r2SCAN shifted to the HSE06 gap gives ordered Ge0.25Si0.75 (P-4m2) a RI at 589 nm (polarization ⊥ c) of 3.86 and a RI at 589 nm (along c) of 3.87.